Calculated properties

According to r2SCAN, the (201) surface of ZrFe4Si2 (Pnnm) has a work function of 4.3 eV.

According to r²SCAN+rVV10, a SrIn2P2(10-10) slab (P6_3/mmc) has a work function of 3.3 eV.

According to r2SCAN, a full-Heusler Co2FeGa(110) slab has a work function of 4.7 eV.

At the r2SCAN level, a ZrCuSiP(103) slab (P4/nmm) shows a work function of 4.2 eV.

According to r2SCAN, a MnFeGa(013) slab (Pnma) has a work function of 4.3 eV.

At the r2SCAN level, a Fe8Co2Ga(40-1) slab (C2/m) shows a work function of 4.0 eV.

At the r2SCAN level, a PaAu3(110) slab (Fm-3m) shows a work function of 3.9 eV.